DFT results

ordered Ga₀.₈Al₀.₂As₀.₆Sb₀.₄ [Imm2], (100) biaxial strain, ε = +1.5% / r2SCAN0 / theoretical minimum direct band gap 1.482 eV